First-principles data

Task: estimate the optB88-vdW//rev-vdW-DF2 result for the reaction Mo(OH)Cl4* → MoCl4* + OH* on Mo(111) (remark: this method puts whole depositions too far uphill).
Answer: ΔE of reaction with adsorbates at infinite separation -0.01 eV

Q: What does r2SCAN+rVV10//rev-vdW-DF2 give for the dissociation step *CHCO → *CH + *CO on the (211) facet of Ir (remark: not checked against measurements)?
A: The ΔE of reaction with adsorbates at infinite separation is -1.15 eV.